At the RPBE//rev-vdW-DF2 level, the reaction Ru(hfac)2(CO)* → Ru(hfac)2* + CO* on Ru(0001) (hfac: hexafluoroacetylacetonate) (remark: this method puts whole depositions too far uphill) shows a reaction energy (each species adsorbed separately) of -0.34 eV.